{"formula": "HfO2", "sg": "Pca21", "case": "C on O's site next to Sc on Hf's site, charge 0, spin 1/2, on the O site with 3 Hf at a mean 2.10 Å, about C1 symmetry, nucleus: Hf with 7 O at 2.03 to 2.25 Å, 4.64 Å from the atom with the most spin", "xc": "HSE06", "remark": "this charge is never the stable one; the electron may be partly the host's own; the isotropic part lacks core polarization", "¹⁷⁷Hf A-tensor eigenvalue of smallest magnitude [MHz]": 9.88, "principal component of A(¹⁷⁷Hf) with the second-largest magnitude [MHz]": 10.1, "hafnium-177 hyperfine interaction tensor eigenvalue farthest from zero [MHz]": 11.7}